Calculated properties

| crystal | symmetry | case | functional | peak power factor with electrons [μW/(cm K²)] |
|---|---|---|---|---|
| ScTeBr | Pmmn, #59 | carriers: electrons | a model fitted to full electron-phonon transport (PBEsol, on bands fitted to HSE06's, with spin-orbit coupling) | 4 |
| thorium arsenide (Th3As4) | I-43d, #220 | carriers: electrons | a model fitted to full electron-phonon transport (PBEsol, on bands fitted to HSE06's, with spin-orbit coupling) | 26 |
| beryllium cadmium tin phosphide (BeCdSn2P4) | I-4, #82 | - | a model fitted to full electron-phonon transport (PBEsol, on bands fitted to HSE06's, with spin-orbit coupling) | 26 |
| indium aluminum antimonide (InAl2Sb3) | Imm2, #44 | carriers: electrons | a model fitted to full electron-phonon transport (PBEsol, on bands fitted to HSE06's, with spin-orbit coupling) | 66 |